| compound | space group | case | theory | remark | ionization energy [eV] |
|---|---|---|---|---|---|
| NiFeSi<sub>2</sub> (100) surface | No. 4 | film thickness 4.5 Å | PBE | doubtful | 4.9 |
| PdTe<sub>2</sub> (001) surface | No. 205 | film thickness 6.6 Å | LDA | - | 5.1 |